Simulation summary

compound; symmetry; system; functional; remark; residual electrical resistivity [μΩ·cm]; ρ_res/c (c = defect concentration) [μΩ cm per % of sites]
ruthenium; #194; P randomly substituted for Ru, concentration of 3.1 per 100 host sites, no thermal vibrations, isotropic average; r2SCAN + Kubo-Greenwood on PBEsol geometries; not checked against measurements; 25.6; 8.2
titanium disilicide; #70; O atoms randomly occupying interstitial sites, concentration of 6.2 per 100 host sites, no thermal vibrations, isotropic average; LDA + Kubo-Greenwood on PBEsol geometries; "not checked against measurements; the interstitials may not be on their most stable site; another site could change it twofold or more"; 137; 22